Calculated properties

CoMgV<sub>2</sub> (F-43m)
functional: BEEF-vdW
atomic volume: 13.9 Å³/atom

Co<sub>2</sub>La<sub>2</sub>Pb (R-3m), on the lattice of La2Co2Ge
functional: r2SCAN+rVV10
DOS near E<sub>F</sub> (about ±0.2 eV): 0.840 states/eV per atom

C<sub>2</sub>F<sub>6</sub>Zn (P2<sub>1</sub>/c), at 2 GPa
functional: rVV10
remark: doubtful
electron effective mass m*: 2.14 m0

AlFeLi<sub>2</sub>O<sub>4</sub> (Pmn2<sub>1</sub>)
functional: DFT (PBEsol)
remark: doubtful
electron effective mass m*: 8.45 m0

C36H30O6 (P-1)
functional: r2SCAN+D3(BJ)
remark: doubtful: the cell isn't fully relaxed
heat of formation: -0.13 eV per atom

La6AgAuO12 (C2/m), -1.5% biaxial strain in the (001) plane
functional: HSE06 hybrid DFT
calculated electronic band gap: 2.69 eV

Co<sub>4</sub>NiS<sub>8</sub>V (R3m), +3% biaxial strain in the (0001) plane
functional: r2SCAN meta-GGA
lattice parameter a: 6.999 Å
unit cell dimension c: 15.46 Å
density: 4.572 g/cm³
⟨d<sub>NN</sub>⟩: 2.231 Å
distance from nickel to the closest atom in its first coordination shell: 2.149 Å
first-shell Ni bond distance (max.): 2.176 Å

CdCl<sub>6</sub>K<sub>4</sub> (R-3c), +1.5% biaxial strain in the (0001) plane
functional: GW (G0W0 from r2SCAN)
calculated electronic band gap: 6.85 eV

Ca3Au2AgTl3 (P-62m), +1.5% biaxial strain in the (0001) plane
functional: r2SCAN meta-GGA
average in-plane stress (tensile positive): 1.468 GPa

MgCu₂SiTe₄ (I4̄2m)
functional: HSE06 hybrid DFT
lattice parameter a: 6.151 Å
unit cell dimension c: 11.85 Å
density: 5.110 g/cm³
⟨d<sub>NN</sub>⟩: 2.585 Å

Se<sub>2</sub>TeTi (Pm)
functional: rev-vdW-DF2
atomic volume: 23.0 Å³/atom

Fe<sub>5</sub>NiPt<sub>4</sub> (P4/mmm), -0.75% uniaxial strain along [001]
functional: HSE12s
total magnetic moment per atom: 1.90 μB per atom